According to transition-state theory with Eckart tunneling on PBE0-D3(BJ)//ωB97X-D3(BJ), the gas-phase protolysis HfF4 + PH3 → Hf(PH2)F3 + HF (remark: the same calculation in ωB97M-V missed its lab check on rates) has a log10(k∞/cm³ molecule⁻¹ s⁻¹) at 100 °C of -31.0, a log10(k∞/cm³ molecule⁻¹ s⁻¹) at 200 °C of -27.1, a log10(k∞/cm³ molecule⁻¹ s⁻¹) at 300 °C of -24.6 and a log10(k∞/cm³ molecule⁻¹ s⁻¹) at 400 °C of -22.7.